{"compound": "In3SnS6", "space_group": "P21/m", "method": "r²SCAN+rVV10", "enthalpy of formation [eV per atom]": -0.6}
{"compound": "Ba2ZrVO6", "space_group": "I4/mmm", "method": "r²SCAN+U", "enthalpy of formation [eV per atom]": -3.3}
{"compound": "TiFe5Co6", "space_group": "Cmmm", "method": "DFT-r2SCAN", "enthalpy of formation [eV per atom]": -0.2}
{"compound": "Na6CeO5", "space_group": "I4mm", "method": "DFT-r2SCAN", "enthalpy of formation [eV per atom]": -2.0}
{"compound": "RbNa2TaO4", "space_group": "I-42m", "method": "DFT-r2SCAN", "enthalpy of formation [eV per atom]": -2.5}
{"compound": "Ba5AlAt5", "space_group": "C2/m", "method": "r²SCAN+rVV10", "enthalpy of formation [eV per atom]": -1.3}
{"compound": "Ag2CrF6", "space_group": "P42/mnm", "method": "r²SCAN+U", "enthalpy of formation [eV per atom]": -2.1}
{"compound": "K3GaSb2", "space_group": "Ibam", "method": "r²SCAN+rVV10", "enthalpy of formation [eV per atom]": -0.5}
{"compound": "FrAuSe2", "space_group": "P4/mbm", "method": "r²SCAN+rVV10", "enthalpy of formation [eV per atom]": -0.7}
{"compound": "ScMnPdPt", "space_group": "F-43m", "method": "DFT-r2SCAN", "enthalpy of formation [eV per atom]": -0.9}
{"compound": "Ag3CrBr2Cl6", "space_group": "C2/m", "method": "r²SCAN+U", "enthalpy of formation [eV per atom]": -0.8}
{"compound": "Ni3AgSi6", "space_group": "R-3m", "method": "DFT-r2SCAN", "enthalpy of formation [eV per atom]": -0.3}
{"compound": "GdCrRuO6", "space_group": "Cc", "method": "r²SCAN+U", "enthalpy of formation [eV per atom]": -2.2}
{"compound": "W3MoTe2Se4S2", "space_group": "P3m1", "method": "r²SCAN+rVV10", "enthalpy of formation [eV per atom]": -0.5}
{"compound": "Ba3SrPd8", "space_group": "R3m", "method": "DFT-r2SCAN", "enthalpy of formation [eV per atom]": -0.6}
{"compound": "Fe10O11F9", "space_group": "P1", "method": "r²SCAN+U", "enthalpy of formation [eV per atom]": -2.0}
{"compound": "La2CuIrO6", "space_group": "C2/m", "method": "r²SCAN+U", "enthalpy of formation [eV per atom]": -2.4}
{"compound": "Ti2RhAu6", "space_group": "C2/m", "method": "DFT-r2SCAN", "enthalpy of formation [eV per atom]": -0.3}
{"compound": "MnCoPt2", "space_group": "P4/mmm", "method": "DFT-r2SCAN", "enthalpy of formation [eV per atom]": -0.4}
{"compound": "V4SnGeC2", "space_group": "P-6m2", "method": "DFT-r2SCAN", "enthalpy of formation [eV per atom]": -0.5}
{"compound": "Gd2GeWO8", "space_group": "I-4", "method": "DFT-r2SCAN", "enthalpy of formation [eV per atom]": -2.9}
{"compound": "HfTi2Nb2", "space_group": "P21/m", "method": "DFT-r2SCAN", "enthalpy of formation [eV per atom]": 0.1}
{"compound": "Fe3Sb2O4Br4", "space_group": "Cmce", "method": "r²SCAN+U+rVV10", "enthalpy of formation [eV per atom]": -1.2}
{"compound": "CsDyBeSe3", "space_group": "P21/m", "method": "r²SCAN+rVV10", "enthalpy of formation [eV per atom]": -1.6}
{"compound": "NiPtS4", "space_group": "C2/m", "method": "r²SCAN+rVV10", "enthalpy of formation [eV per atom]": -0.4}
{"compound": "CaAg2(CO3)2", "space_group": "R-3", "method": "DFT-r2SCAN", "enthalpy of formation [eV per atom]": -1.5}
{"compound": "CuMnBr5", "space_group": "C2/c", "method": "r²SCAN+U+rVV10", "enthalpy of formation [eV per atom]": -0.6}
{"compound": "La2Pd4AgSn3", "space_group": "P-4m2", "method": "DFT-r2SCAN", "enthalpy of formation [eV per atom]": -0.8}
{"compound": "Ca2PdPt4Ge3", "space_group": "P-4m2", "method": "DFT-r2SCAN", "enthalpy of formation [eV per atom]": -0.8}
{"compound": "RbCeMnTe3", "space_group": "Cmcm", "method": "r²SCAN+rVV10", "enthalpy of formation [eV per atom]": -1.3}
{"compound": "LiEu3(SO4)4", "space_group": "Pm", "method": "DFT-r2SCAN", "enthalpy of formation [eV per atom]": -2.3}
{"compound": "ScSeAt", "space_group": "Pmmn", "method": "r²SCAN+rVV10", "enthalpy of formation [eV per atom]": -1.6}